Relaxed structures from a DFT study of these cases:
- a Ga vacancy with added 2 H near the interface of Al2SiO5 on GaN(0001)
- a Ga vacancy near the interface of Al2SiO5 on GaN(0001)

They can include metastable forms and reference structures, such as a clean host or a free molecule. Learned potentials proposed many of the starting structures, and made any amorphous part.

A periodic cell (Al30Ga74H6N75O76Si15, charge +5), relaxed in r2SCAN:
276
Lattice="11.4785 0 0 -0.4415 11.47 0 0.5053 -0.5656 23.5528" pbc="T T T"
N 3.601 0.918 0.04
N 4.991 6.279 0.042
N 0.489 1.664 0.095
N 2.714 3.956 0.092
N 8.088 5.543 0.126
N 10.302 7.833 0.063
N 7.25 8.598 0.096
N 0.998 10.122 0.062
N 9.399 10.871 0.087
Ga 8.471 0.699 0.526
Ga 5.394 1.487 0.49
Ga 3.628 7.533 0.519
Ga 7.585 3.718 0.571
Ga 4.526 4.488 0.555
Ga 1.429 5.289 0.615
Ga 9.907 6.002 0.595
Ga 5.848 9.838 0.556
Ga 2.817 10.551 0.594
Ga 2.265 2.187 0.694
Ga 10.726 3 0.691
Ga 6.712 6.824 0.651
Ga 0.595 8.323 0.661
Ga 8.977 9.078 0.707
Ga -0.312 11.375 0.73
N 8.484 0.67 2.515
N 5.405 1.442 2.49
N 7.612 3.708 2.544
N 3.603 7.571 2.541
N 5.84 9.9 2.533
N 2.306 2.18 2.631
N 10.708 2.976 2.638
N 4.517 4.463 2.553
N 1.441 5.287 2.587
N 9.865 6.032 2.575
N 0.568 8.328 2.609
N 8.989 9.105 2.639
N 2.763 10.614 2.575
N 6.742 6.804 2.726
N -0.329 11.374 2.66
Ga 8.126 5.461 3.121
Ga 4.878 6.26 3.076
Ga 7.193 8.682 3.121
Ga 6.721 0.199 3.174
Ga 3.655 0.917 3.197
Ga 8.936 2.441 3.187
Ga 5.842 3.209 3.163
Ga 2.747 3.979 3.18
Ga 11.174 4.758 3.228
Ga 1.876 7.056 3.231
Ga 10.294 7.81 3.233
Ga 4.081 9.343 3.169
Ga 1.014 10.107 3.243
Ga 9.377 10.899 3.235
Ga 0.548 1.689 3.258
N 5.847 3.216 5.148
N 4.921 6.273 5.121
Ga 6.73 6.808 5.095
N 7.181 8.639 5.13
N 6.73 0.182 5.158
N 3.642 0.923 5.181
N 0.546 1.686 5.219
N 8.938 2.447 5.17
N 2.743 3.98 5.162
N 11.158 4.756 5.196
N 8.084 5.493 5.152
N 1.873 7.058 5.2
N 10.275 7.818 5.21
N 4.085 9.348 5.164
N 0.995 10.106 5.214
N 9.375 10.883 5.203
Ga 4.509 4.483 5.716
Ga 11.588 -0.096 5.829
Ga 8.489 0.672 5.805
Ga 5.396 1.438 5.786
Ga 2.315 2.197 5.803
Ga 10.706 2.969 5.793
Ga 7.609 3.711 5.752
Ga 1.449 5.27 5.798
Ga 9.841 6.033 5.776
Ga 3.641 7.571 5.761
Ga 0.565 8.333 5.846
Ga 8.947 9.095 5.782
Ga 5.832 9.876 5.77
Ga 2.757 10.615 5.822
N 6.377 7.086 7.502
N 7.618 3.664 7.749
N 4.461 4.377 7.696
N 3.576 7.643 7.74
N 11.579 -0.101 7.814
N 8.49 0.641 7.796
N 5.376 1.449 7.767
N 2.294 2.184 7.793
N 10.709 2.978 7.772
N 1.467 5.286 7.777
N 9.865 6.034 7.757
N 0.559 8.338 7.833
N 8.953 9.084 7.777
N 5.812 9.915 7.767
N 2.739 10.611 7.814
H 4.608 5.29 8.105
N 6.38 6.208 8.177
H 4.216 6.997 8.18
Ga 6.698 0.238 8.42
Ga 3.617 0.916 8.421
Ga 0.532 1.681 8.418
Ga 8.989 2.389 8.399
Ga 5.826 3.204 8.388
Ga 2.705 3.955 8.412
Ga 11.226 4.737 8.398
Ga 10.285 7.818 8.434
Ga 8.379 5.202 8.48
Ga 1.872 7.058 8.455
Ga 7.247 8.989 8.52
Ga 4.062 9.374 8.463
Ga 0.98 10.127 8.495
Ga 9.408 10.889 8.465
N 5.802 3.261 10.332
N 8.09 5.515 10.32
N 7.137 8.573 10.346
N 6.699 0.194 10.399
N 3.614 0.903 10.401
N 0.499 1.694 10.386
N 8.967 2.48 10.37
N 2.756 4.007 10.371
N 11.192 4.772 10.363
N 1.987 7.053 10.419
N 10.314 7.806 10.381
N 4.092 9.294 10.404
N 0.94 10.156 10.513
N 9.31 10.848 10.455
O 4.979 6.268 10.699
Ga 2.276 2.203 10.922
Ga 7.586 3.714 10.872
Ga 8.46 0.712 11.022
Ga 5.351 1.456 10.972
Ga 10.725 3.012 11.036
Ga 1.472 5.292 11.029
Ga 9.875 6.044 10.965
Ga 6.789 6.794 10.952
Ga 0.611 8.314 11.009
Ga 5.809 9.882 11.04
Ga 11.484 -0.044 11.127
Ga 4.485 4.454 11.098
Ga 8.943 9.03 11.094
Ga 2.758 10.584 11.103
Ga 3.666 7.609 11.247
H 8.876 8.646 12.562
O 7.446 3.774 12.714
O 5.354 1.736 12.846
O 2.193 2.11 12.774
O 9.716 5.613 12.779
O 6.957 6.553 12.791
O 0.954 8.018 12.806
O 5.838 9.694 12.84
O 3.12 10.19 12.828
O 11.004 0.502 12.942
O 8.239 1.102 12.866
O 11.101 3.223 12.927
O 4.122 4.21 12.9
O 1.295 5.466 12.928
O 3.877 7.243 13.162
Al 8.05 5.265 13.446
Al 6.979 2.213 13.453
Al 11.199 4.899 13.529
Al 0.598 1.839 13.592
Al 3.759 2.034 13.696
Al 2.227 6.7 13.928
Al 5.678 7.122 13.94
Al 9.477 0.4 13.993
O 8.185 10.282 14.045
Si 0.369 8.674 14.192
Si 6.551 9.953 14.238
O 0.955 10.172 14.226
Si 2.594 10.559 14.307
O 10.29 8.421 14.441
Si 4.24 4.663 14.463
O 3.271 0.648 14.576
O 5.521 5.579 14.751
O 6.812 8.359 14.757
Al 8.719 8.853 14.993
O 7.122 2.481 15.096
O 4.029 3.149 15.105
O 8.451 4.999 15.077
O 2.978 5.501 15.135
O 1.136 7.545 15.147
O 0.748 1.819 15.268
O 11.115 5.296 15.264
O 5.942 10.953 15.297
O 9.617 0.907 15.593
O 3.197 9.835 15.616
Si 9.68 4.901 16.059
Al 1.098 0.796 16.578
Si 6.649 2.533 16.591
Al 0.092 6.806 16.563
O 8.826 9.417 16.553
O 10.054 3.448 16.721
O 5.28 1.645 16.81
O 0.723 10.551 16.759
Al 3.574 2.457 16.853
Al 6.17 -0.057 16.969
O 1.902 3.524 16.977
Al 2.857 5.11 17.049
O 9.738 6.23 17.025
O 2.753 0.918 17.241
Al 9.47 1.495 17.198
Al 2.832 10.578 17.188
O 6.766 3.934 17.302
O 1.51 6.207 17.441
O 7.563 1.378 17.472
Al 0.265 3.27 17.511
O 11.254 8.19 17.555
O 4.121 3.95 17.738
O 3.932 6.639 17.69
O 6.773 6.847 17.814
O 11.372 1.453 17.853
O 6.717 10.126 17.941
Si 0.496 9.516 17.988
Si 8.328 9.75 18.018
O 4.396 10.809 18.031
O 2.134 9.15 18.189
O 9.423 -0.19 18.395
Al 8.482 6.744 18.355
Si 5.35 6.92 18.549
Al 2.448 7.4 18.457
Al 5.647 4.125 18.64
O 8.599 8.442 18.918
O 9.183 2.495 19.027
O 11.323 4.119 18.968
Al 5.437 10.021 19.24
O 11.392 10.337 19.215
Al 10.876 0.267 19.283
O 8.826 5.241 19.265
O 4.932 8.305 19.303
Al 7.582 1.72 19.431
Si 9.801 4.01 19.514
O 5.407 5.612 19.581
O 6.253 2.831 19.657
O 2.101 6.969 20.047
O 7.058 0.139 20.058
O 10.726 0.943 20.95
O 10.185 3.691 21.133
O 5.342 10.012 21.092
O 7.823 2.103 21.281
O 1.464 2.562 21.311
O 2.342 4.728 21.311
O 9.379 7.258 21.332
O 1.789 -0.372 21.356
O 4.668 2.671 21.424
O 6.359 7.509 21.376
O 2.925 9.008 21.396
O 8.034 9.838 21.359
Si 6.305 2.971 21.503
O 6.742 4.517 21.533
Al 5.689 5.885 21.517
O 0.282 6.001 21.454
Si 2.432 6.356 21.49
O 4.069 6.665 21.548
Al 4.607 8.428 21.55
O 0.224 8.645 21.453
Si 6.75 10.781 21.502
Al 0.492 4.213 21.553
Al 9.53 2.117 21.69
Al 7.942 8.126 21.723
Al 0.888 0.996 21.79
Al 3.088 3.213 21.785
Si 10.882 7.297 21.846
Si 1.52 9.578 21.83
H 4.046 0.345 22.572
H 9.914 10.24 22.619
H 8.511 5.005 22.657
N 7.193 -0.344 23.27
N 6.36 2.672 23.406
N 2.316 6.512 23.381
N 9.493 1.921 23.529
N 11.695 4.149 23.502
N 4.635 8.737 23.515

A periodic cell (Al30Ga74H6N75O76Si15, charge +4, net moment 1 μB), relaxed in r2SCAN:
276
Lattice="11.4785 0 0 -0.4415 11.47 0 0.5053 -0.5656 23.5528" pbc="T T T"
N 3.602 0.92 0.042
N 4.987 6.279 0.013
N 0.488 1.665 0.097
N 2.715 3.96 0.1
N 8.092 5.543 0.102
N 10.298 7.835 0.069
N 7.25 8.603 0.076
N 0.998 10.125 0.065
N 9.397 10.87 0.092
Ga 8.471 0.702 0.529
Ga 5.396 1.491 0.493
Ga 3.637 7.528 0.538
Ga 7.588 3.731 0.581
Ga 4.529 4.5 0.568
Ga 1.429 5.293 0.625
Ga 9.896 6.004 0.612
Ga 6.713 6.823 0.639
Ga 5.854 9.831 0.569
Ga 2.82 10.552 0.601
Ga 2.266 2.189 0.7
Ga 10.725 3.001 0.698
Ga 0.594 8.324 0.667
Ga 8.965 9.076 0.72
Ga -0.315 11.375 0.735
N 8.485 0.678 2.513
N 5.408 1.443 2.488
N 5.851 9.89 2.54
N 2.308 2.185 2.634
N 10.71 2.978 2.641
N 7.613 3.727 2.551
N 4.524 4.481 2.561
N 1.437 5.29 2.591
N 9.849 6.033 2.588
N 6.741 6.808 2.636
N 3.619 7.561 2.552
N 0.57 8.327 2.612
N 8.976 9.1 2.648
N 2.765 10.615 2.577
N -0.331 11.375 2.662
Ga 4.933 6.276 3.125
Ga 6.724 0.193 3.174
Ga 3.658 0.919 3.201
Ga 8.932 2.452 3.19
Ga 5.844 3.214 3.165
Ga 2.755 3.989 3.184
Ga 11.165 4.764 3.233
Ga 8.083 5.503 3.157
Ga 1.886 7.056 3.235
Ga 10.29 7.811 3.239
Ga 7.18 8.631 3.159
Ga 4.087 9.342 3.172
Ga 1.015 10.107 3.247
Ga 9.371 10.896 3.236
Ga 0.549 1.692 3.263
N 5.849 3.216 5.145
N 4.943 6.279 5.142
N 7.178 8.634 5.143
N 6.733 0.189 5.152
N 3.644 0.925 5.181
N 0.55 1.689 5.222
N 8.942 2.451 5.167
N 2.745 3.984 5.162
N 11.159 4.758 5.199
N 8.073 5.505 5.169
N 1.878 7.059 5.201
N 10.278 7.819 5.213
N 4.084 9.351 5.161
N 0.995 10.107 5.215
N 9.378 10.889 5.199
Ga 6.731 6.82 5.451
Ga 4.513 4.486 5.724
Ga 11.588 -0.094 5.835
Ga 8.491 0.676 5.808
Ga 5.4 1.441 5.791
Ga 2.319 2.202 5.808
Ga 10.707 2.971 5.797
Ga 7.61 3.711 5.756
Ga 1.45 5.272 5.804
Ga 9.84 6.032 5.786
Ga 3.647 7.572 5.764
Ga 0.568 8.332 5.849
Ga 8.95 9.103 5.791
Ga 5.832 9.886 5.773
Ga 2.758 10.616 5.825
N 6.684 7.103 7.566
N 7.623 3.645 7.746
N 4.465 4.373 7.694
N 3.594 7.638 7.738
N 11.579 -0.099 7.816
N 8.495 0.642 7.793
N 5.381 1.445 7.768
N 2.3 2.192 7.796
N 10.713 2.977 7.773
N 1.463 5.287 7.78
N 9.851 6.027 7.764
N 0.569 8.332 7.835
N 8.966 9.098 7.777
N 5.807 9.927 7.758
N 2.737 10.611 7.814
H 4.709 5.282 8.069
H 4.277 7.006 8.137
N 6.4 6.268 8.349
Ga 6.706 0.223 8.414
Ga 3.623 0.917 8.418
Ga 0.535 1.683 8.415
Ga 8.989 2.39 8.395
Ga 5.83 3.204 8.38
Ga 2.718 3.969 8.412
Ga 11.214 4.742 8.397
Ga 10.282 7.819 8.424
Ga 7.213 8.874 8.446
Ga 8.316 5.225 8.46
Ga 1.891 7.055 8.454
Ga 4.072 9.374 8.453
Ga 0.979 10.126 8.492
Ga 9.398 10.877 8.463
N 5.803 3.257 10.331
N 8.104 5.495 10.326
N 7.137 8.568 10.324
N 6.702 0.191 10.395
N 3.615 0.902 10.4
N 0.499 1.69 10.386
N 8.971 2.471 10.37
N 2.754 4.002 10.374
N 11.197 4.768 10.364
N 1.982 7.053 10.42
N 10.312 7.803 10.374
N 4.093 9.291 10.399
N 0.941 10.154 10.513
N 9.312 10.845 10.455
O 4.947 6.255 10.761
Ga 2.275 2.199 10.916
Ga 7.591 3.707 10.865
Ga 6.769 6.777 10.888
Ga 8.46 0.706 11.014
Ga 5.356 1.45 10.965
Ga 10.724 3.009 11.029
Ga 1.473 5.291 11.023
Ga 9.874 6.04 10.95
Ga 0.604 8.312 11.002
Ga 5.827 9.867 11.013
Ga 11.482 -0.049 11.119
Ga 4.481 4.442 11.103
Ga 8.924 9.02 11.073
Ga 2.764 10.581 11.095
Ga 3.66 7.609 11.246
H 8.882 8.651 12.55
O 7.45 3.772 12.712
O 5.358 1.732 12.844
O 2.186 2.11 12.771
O 9.722 5.621 12.774
O 6.953 6.552 12.758
O 0.952 8.025 12.806
O 5.832 9.714 12.824
O 3.115 10.198 12.827
O 11.004 0.501 12.943
O 8.24 1.103 12.863
O 11.098 3.225 12.928
O 4.11 4.173 12.911
O 1.297 5.469 12.929
O 3.868 7.251 13.172
Al 6.981 2.214 13.447
Al 8.049 5.276 13.419
Al 11.198 4.903 13.519
Al 0.594 1.84 13.587
Al 3.76 2.053 13.683
Al 2.225 6.706 13.927
Al 5.678 7.116 13.907
Al 9.476 0.398 13.984
O 8.179 10.283 14.039
Si 0.369 8.681 14.19
Si 6.545 9.953 14.222
O 0.954 10.18 14.229
Si 2.594 10.573 14.302
O 10.292 8.428 14.447
Si 4.234 4.66 14.464
O 3.272 0.664 14.57
O 5.516 5.579 14.734
O 6.807 8.355 14.734
Al 8.71 8.849 14.975
O 7.117 2.475 15.094
O 4.028 3.15 15.115
O 8.441 5.014 15.058
O 2.974 5.499 15.136
O 1.134 7.55 15.149
O 0.736 1.82 15.268
O 11.11 5.296 15.259
O 5.939 10.941 15.296
O 9.613 0.894 15.589
O 3.192 9.849 15.614
Si 9.668 4.903 16.042
O 8.808 9.403 16.542
Al 1.087 0.787 16.571
Si 6.639 2.527 16.586
Al 0.086 6.805 16.557
O 10.036 3.443 16.695
O 5.272 1.637 16.808
Al 3.565 2.452 16.846
O 0.708 10.544 16.758
Al 6.163 -0.064 16.964
O 1.894 3.522 16.962
Al 2.849 5.106 17.046
O 9.729 6.227 17.017
O 2.741 0.913 17.239
Al 9.459 1.489 17.189
Al 2.827 10.577 17.189
O 6.749 3.929 17.298
O 1.503 6.207 17.438
O 7.556 1.374 17.469
Al 0.251 3.265 17.476
O 11.247 8.183 17.56
O 4.106 3.941 17.745
O 3.925 6.632 17.688
O 11.361 1.45 17.843
O 6.767 6.84 17.81
O 6.711 10.125 17.941
Si 0.488 9.512 17.989
Si 8.321 9.742 18.009
O 4.39 10.808 18.033
O 2.127 9.148 18.186
Al 8.476 6.739 18.349
O 9.42 -0.199 18.387
Si 5.344 6.914 18.546
Al 2.443 7.396 18.458
Al 5.635 4.119 18.641
O 11.313 4.119 18.93
O 8.594 8.436 18.911
O 9.179 2.492 19.017
Al 5.432 10.017 19.24
O 11.387 10.337 19.215
Al 10.868 0.267 19.28
O 8.823 5.236 19.26
O 4.926 8.305 19.286
Al 7.577 1.721 19.431
Si 9.803 4.007 19.5
O 5.4 5.608 19.576
O 6.245 2.826 19.654
O 2.09 6.97 20.048
O 7.053 0.142 20.059
O 10.725 0.946 20.946
O 10.196 3.688 21.118
O 5.342 10.008 21.09
O 7.826 2.11 21.277
O 1.463 2.566 21.319
O 2.34 4.731 21.316
O 9.38 7.264 21.325
O 8.034 9.841 21.345
O 1.784 -0.372 21.356
O 4.666 2.676 21.426
O 6.356 7.51 21.364
O 2.925 9.014 21.396
Si 6.304 2.975 21.509
O 6.743 4.519 21.517
Al 5.684 5.886 21.526
O 0.277 6.002 21.458
Si 2.432 6.361 21.493
O 4.065 6.673 21.534
O 0.225 8.644 21.458
Si 6.748 10.78 21.502
Al 0.492 4.217 21.573
Al 4.606 8.43 21.564
Al 9.53 2.122 21.692
Al 7.94 8.129 21.718
Al 0.886 0.998 21.794
Al 3.088 3.219 21.795
Si 1.519 9.579 21.836
Si 10.878 7.298 21.854
H 4.045 0.347 22.574
H 8.531 4.997 22.633
H 9.912 10.234 22.625
N 7.194 -0.343 23.267
N 6.362 2.679 23.407
N 2.319 6.516 23.383
N 9.493 1.926 23.529
N 11.692 4.153 23.511
N 4.637 8.736 23.521

A periodic cell (Al30Ga74H6N75O76Si15, charge +5), relaxed in HSE06:
276
Lattice="11.4785 0 0 -0.4415 11.47 0 0.5053 -0.5656 23.5528" pbc="T T T"
N 3.6 0.92 0.047
N 0.488 1.664 0.1
N 2.712 3.956 0.104
N 8.085 5.542 0.14
N 4.987 6.279 0.058
N 10.301 7.833 0.074
N 7.247 8.591 0.113
N 0.997 10.124 0.073
N 9.396 10.869 0.094
Ga 8.47 0.699 0.527
Ga 5.394 1.485 0.49
Ga 3.625 7.535 0.522
Ga 7.587 3.714 0.571
Ga 4.525 4.485 0.558
Ga 1.429 5.29 0.621
Ga 9.903 6.003 0.604
Ga 5.848 9.84 0.559
Ga 2.815 10.555 0.602
Ga 2.262 2.186 0.7
Ga 10.724 2.998 0.693
Ga 6.707 6.82 0.663
Ga 0.594 8.325 0.669
Ga 8.975 9.078 0.714
Ga -0.316 11.376 0.734
N 8.482 0.671 2.516
N 5.404 1.442 2.491
N 7.612 3.705 2.544
N 3.599 7.573 2.543
N 5.838 9.902 2.534
N 2.303 2.179 2.635
N 10.707 2.976 2.64
N 4.516 4.46 2.555
N 1.44 5.288 2.591
N 9.865 6.032 2.581
N 0.565 8.329 2.615
N 8.988 9.106 2.642
N 2.762 10.615 2.58
N 6.739 6.803 2.747
N -0.331 11.375 2.663
Ga 8.129 5.454 3.121
Ga 4.867 6.257 3.077
Ga 7.192 8.69 3.122
Ga 6.719 0.199 3.175
Ga 3.654 0.918 3.199
Ga 8.935 2.439 3.189
Ga 5.842 3.208 3.162
Ga 2.745 3.978 3.179
Ga 11.174 4.757 3.229
Ga 1.873 7.057 3.233
Ga 10.291 7.812 3.237
Ga 4.08 9.344 3.17
Ga 1.013 10.108 3.245
Ga 9.376 10.9 3.237
Ga 0.546 1.69 3.26
N 5.847 3.216 5.146
N 8.082 5.493 5.149
N 4.918 6.272 5.119
Ga 6.727 6.806 5.053
N 7.178 8.637 5.127
N 6.728 0.181 5.159
N 3.641 0.924 5.181
N 0.544 1.687 5.22
N 8.936 2.448 5.171
N 2.74 3.98 5.16
N 11.156 4.757 5.197
N 1.871 7.059 5.2
N 10.271 7.82 5.213
N 4.084 9.349 5.164
N 0.994 10.107 5.215
N 9.373 10.883 5.204
Ga 4.507 4.481 5.709
Ga 11.586 -0.095 5.826
Ga 8.487 0.673 5.803
Ga 5.395 1.439 5.784
Ga 2.313 2.198 5.801
Ga 10.703 2.97 5.791
Ga 7.607 3.713 5.75
Ga 1.448 5.27 5.795
Ga 9.838 6.033 5.773
Ga 3.639 7.572 5.755
Ga 0.562 8.334 5.844
Ga 8.941 9.095 5.781
Ga 5.833 9.874 5.768
Ga 2.757 10.616 5.821
N 6.38 7.061 7.489
N 7.616 3.672 7.75
N 4.459 4.371 7.689
N 3.571 7.649 7.735
N 11.579 -0.097 7.81
N 8.488 0.642 7.794
N 5.375 1.451 7.765
N 2.292 2.186 7.79
N 10.706 2.98 7.771
N 1.47 5.288 7.774
N 9.867 6.035 7.755
N 0.555 8.341 7.831
N 8.951 9.088 7.779
N 5.814 9.909 7.768
N 2.739 10.613 7.812
H 4.602 5.285 8.088
N 6.333 6.228 8.198
H 4.206 7 8.171
Ga 6.694 0.239 8.414
Ga 3.616 0.919 8.417
Ga 0.531 1.685 8.411
Ga 8.984 2.389 8.393
Ga 5.825 3.206 8.385
Ga 2.707 3.955 8.406
Ga 11.231 4.739 8.391
Ga 1.869 7.062 8.447
Ga 10.284 7.821 8.429
Ga 8.396 5.194 8.484
Ga 7.255 9.011 8.534
Ga 4.061 9.376 8.46
Ga 0.98 10.13 8.488
Ga 9.41 10.894 8.458
N 5.802 3.264 10.33
N 8.087 5.517 10.314
N 6.698 0.197 10.392
N 3.614 0.906 10.396
N 0.5 1.698 10.379
N 8.967 2.485 10.365
N 2.756 4.009 10.365
N 11.191 4.775 10.355
N 1.985 7.056 10.412
N 10.311 7.806 10.376
N 7.134 8.574 10.352
N 4.091 9.294 10.402
N 9.308 10.854 10.447
N 0.935 10.159 10.504
O 4.981 6.268 10.717
Ga 2.276 2.206 10.917
Ga 7.585 3.716 10.872
Ga 8.457 0.718 11.016
Ga 5.351 1.459 10.967
Ga 10.727 3.014 11.028
Ga 1.471 5.296 11.018
Ga 9.874 6.044 10.959
Ga 6.79 6.793 10.958
Ga 0.609 8.317 10.999
Ga 5.806 9.888 11.04
Ga 11.482 -0.037 11.116
Ga 4.482 4.453 11.098
Ga 8.946 9.035 11.085
Ga 2.754 10.587 11.093
Ga 3.663 7.608 11.243
H 8.884 8.657 12.562
O 7.449 3.773 12.713
O 5.354 1.741 12.842
O 2.193 2.112 12.767
O 9.719 5.605 12.77
O 6.963 6.547 12.793
O 0.944 8.023 12.795
O 5.831 9.742 12.84
O 3.098 10.195 12.82
O 11.002 0.51 12.935
O 8.239 1.11 12.86
O 11.111 3.227 12.916
O 4.118 4.203 12.899
O 1.293 5.472 12.917
O 3.876 7.241 13.157
Al 8.058 5.259 13.444
Al 6.977 2.216 13.456
Al 11.202 4.899 13.52
Al 0.6 1.841 13.586
Al 3.757 2.034 13.691
Al 2.229 6.693 13.923
Al 5.678 7.112 13.936
Al 9.475 0.408 13.987
O 8.181 10.29 14.04
Si 0.366 8.666 14.185
Si 6.548 9.96 14.238
O 0.95 10.161 14.236
Si 2.585 10.559 14.301
O 10.288 8.424 14.437
Si 4.236 4.658 14.458
O 3.255 0.649 14.564
O 5.515 5.574 14.741
O 6.807 8.361 14.73
Al 8.718 8.861 14.976
O 7.113 2.476 15.099
O 4.032 3.146 15.101
O 8.464 4.998 15.072
O 2.979 5.495 15.129
O 1.133 7.534 15.131
O 0.742 1.815 15.263
O 11.12 5.292 15.253
O 5.952 10.94 15.317
O 9.613 0.91 15.586
O 3.201 9.843 15.604
Si 9.693 4.9 16.052
O 8.789 9.405 16.541
Al 1.117 0.803 16.572
Si 6.653 2.523 16.597
Al 0.1 6.807 16.558
O 10.061 3.449 16.714
O 5.287 1.638 16.818
Al 3.583 2.459 16.849
O 0.769 10.562 16.77
Al 6.173 -0.061 16.982
O 1.904 3.521 16.967
Al 2.856 5.103 17.048
O 9.752 6.226 17.018
O 2.767 0.927 17.236
Al 9.474 1.477 17.195
Al 2.828 10.578 17.176
O 6.757 3.92 17.312
O 1.517 6.211 17.438
O 7.569 1.376 17.48
Al 0.265 3.261 17.492
O 11.261 8.206 17.524
O 4.117 3.943 17.741
O 3.936 6.62 17.694
O 11.376 1.445 17.841
O 6.775 6.828 17.832
Si 0.514 9.515 17.984
Si 8.327 9.741 18.014
O 6.719 10.13 17.968
O 4.394 10.796 18.029
O 2.144 9.137 18.184
O 9.438 -0.204 18.381
Al 8.49 6.734 18.351
Al 2.461 7.391 18.463
Al 5.639 4.112 18.647
Si 5.35 6.899 18.556
O 11.335 4.107 18.95
O 8.609 8.431 18.904
O 9.195 2.489 19.03
Al 5.422 9.991 19.233
O 11.405 10.338 19.204
Al 10.883 0.263 19.276
O 8.852 5.236 19.258
O 4.924 8.284 19.296
Al 7.59 1.731 19.447
Si 9.822 4.003 19.503
O 5.399 5.599 19.589
O 6.253 2.83 19.671
O 7.088 0.155 20.09
O 2.106 6.966 20.052
O 10.736 0.946 20.942
O 10.209 3.693 21.123
O 5.348 10.004 21.076
O 7.836 2.141 21.286
O 1.471 2.565 21.329
O 2.338 4.73 21.328
O 9.384 7.258 21.349
O 1.785 -0.376 21.368
O 4.671 2.701 21.434
O 6.35 7.506 21.391
O 2.923 9.008 21.411
O 8.029 9.817 21.373
Si 6.31 2.985 21.51
O 6.739 4.53 21.546
Al 5.676 5.886 21.532
O 0.304 6.013 21.474
Si 2.418 6.36 21.501
O 0.226 8.646 21.47
Si 6.754 10.769 21.503
Al 0.5 4.215 21.575
O 4.06 6.666 21.562
Al 4.603 8.428 21.568
Al 9.542 2.125 21.684
Al 7.937 8.111 21.742
Al 0.891 0.998 21.794
Al 3.09 3.221 21.8
Si 1.52 9.578 21.845
Si 10.885 7.3 21.862
H 4.041 0.346 22.582
H 9.911 10.236 22.629
H 8.502 5.007 22.673
N 7.193 -0.35 23.27
N 6.362 2.671 23.409
N 2.313 6.514 23.391
N 9.495 1.92 23.524
N 11.692 4.152 23.514
N 4.633 8.741 23.524
